We ran GGA-PBEsol on orthorhombic IrNiSi2 in Pmm2 and found that its lattice parameter along the a axis is 2.906 Å, its b is 3.470 Å, its lattice parameter c is 4.933 Å, its ρ is 10.25 g/cc and its nearest-neighbor distance averaged over all atoms is 2.358 Å. When trigonal GeSiCSn in P3m1 is calculated with GGA-PBEsol, the lattice parameter along the a axis is 3.680 Å, the lattice parameter c is 18.67 Å, the ρ is 5.264 g/cc and the nearest-neighbor distance averaged over all atoms is 2.126 Å. When KScSTe in R3m (-1.5% uniaxial strain along [11-20]) is calculated with GGA-PBE, the lattice parameter along the a axis is 4.051 Å, the lattice parameter c is 23.52 Å, the ρ is 3.667 g/cc, the nearest-neighbor distance averaged over all atoms is 2.857 Å, the shortest S–neighbor distance in the first coordination shell is 2.654 Å and the largest S–ligand distance in the first coordination shell is 2.682 Å. When a 2D sheet of VAsBr is calculated with GGA-PBE, the lattice parameter along the a axis is 3.499 Å, the nearest-neighbor distance averaged over all atoms is 2.521 Å and the thickness between the outermost atoms is 3.122 Å. We ran r²SCAN on Hf3Nb2O10 in I4/mmm and found that its lattice parameter along the a axis is 3.552 Å, its lattice parameter c is 24.93 Å, its ρ is 9.305 g/cc, its nearest-neighbor distance averaged over all atoms is 2.166 Å, its shortest O–neighbor distance in the first coordination shell is 2.159 Å and its largest O–ligand distance in the first coordination shell is 2.515 Å. When CoAg2Al3 in P3m1 (-2% uniaxial strain along [1-100]) is calculated with GGA-PBE, the lattice parameter along the a axis is 2.852 Å, the lattice parameter c is 12.86 Å, the ρ is 6.410 g/cc, the nearest-neighbor distance averaged over all atoms is 2.611 Å, the shortest Al–neighbor distance in the first coordination shell is 2.425 Å and the largest Al–ligand distance in the first coordination shell is 2.924 Å. When orthorhombic TiW2NbSi4 in Pmm2 is calculated with GGA-PBE, the lattice parameter along the a axis is 3.016 Å, the b is 7.782 Å, the lattice parameter c is 5.200 Å, the ρ is 8.444 g/cc, the nearest-neighbor distance averaged over all atoms is 2.582 Å and the shortest Si–neighbor distance in the first coordination shell is 2.556 Å. We ran PBE+D3(BJ) on SnPtSe4 in P-3m1 (+0.5% uniaxial strain along [11-20]) and found that its lattice parameter along the a axis is 3.813 Å, its lattice parameter c is 10.71 Å, its ρ is 7.731 g/cc, its nearest-neighbor distance averaged over all atoms is 2.630 Å, its shortest Se–neighbor distance in the first coordination shell is 2.534 Å and its largest Se–ligand distance in the first coordination shell is 2.729 Å. When tetragonal Ru2IrNi2Al5 in P4mm (under biaxial strain of +0.75% in the (001) plane) is calculated with GGA-PBEsol, the lattice parameter along the a axis is 2.990 Å, the lattice parameter c is 14.30 Å, the ρ is 8.395 g/cc, the nearest-neighbor distance averaged over all atoms is 2.529 Å, the shortest Al–neighbor distance in the first coordination shell is 2.486 Å and the largest Al–ligand distance in the first coordination shell is 3.024 Å. We ran PBE+D3(BJ) on trigonal ordered GaTe0.5Se0.5 in P3m1 and found that its lattice parameter along the a axis is 3.938 Å, its lattice parameter c is 16.15 Å, its ρ is 5.298 g/cc, its nearest-neighbor distance averaged over all atoms is 2.517 Å, its shortest Se–neighbor distance in the first coordination shell is 2.528 Å and its largest Se–ligand distance in the first coordination shell is 2.529 Å. When monoclinic NbVMoO8 in Cm (under uniaxial strain of -1% in the [001] direction) is calculated with r²SCAN, the lattice parameter along the a axis is 20.06 Å, the b is 3.733 Å, the lattice parameter c is 3.923 Å, the ρ is 4.158 g/cc, the nearest-neighbor distance averaged over all atoms is 1.781 Å and the shortest V–neighbor distance in the first coordination shell is 1.612 Å. We ran GGA-PBEsol on orthorhombic ordered W0.5Mo0.5C in Pmm2 and found that its lattice parameter along the a axis is 2.820 Å, its b is 2.898 Å, its lattice parameter c is 5.017 Å, its ρ is 12.30 g/cc and its nearest-neighbor distance averaged over all atoms is 2.185 Å. We ran r²SCAN on Hf3Ti3C4 in P3m1 and found that its lattice parameter along the a axis is 3.179 Å, its lattice parameter c is 15.72 Å, its ρ is 8.774 g/cc and its nearest-neighbor distance averaged over all atoms is 2.166 Å. We ran r²SCAN on orthorhombic ordered Ge1.5Si1.5N4 in Imm2 (under biaxial strain of +2.25% in the (100) plane) and found that its lattice parameter along the a axis is 5.589 Å, its b is 5.781 Å, its lattice parameter c is 8.160 Å, its ρ is 5.217 g/cc, its nearest-neighbor distance averaged over all atoms is 1.876 Å and its shortest Si–neighbor distance in the first coordination shell is 1.797 Å. When tetragonal Cs2Mn4O9 in I-42d is calculated with PBE+U, the lattice parameter along the a axis is 5.889 Å and the lattice parameter c is 30.00 Å. We ran GGA-PBEsol on W2GeSi3 in Amm2 (-3% biaxial strain in the (100) plane) and found that its lattice parameter along the a axis is 4.613 Å, its b is 4.430 Å, its lattice parameter c is 7.667 Å, its ρ is 11.12 g/cc, its nearest-neighbor distance averaged over all atoms is 2.542 Å and its shortest W–neighbor distance in the first coordination shell is 2.538 Å.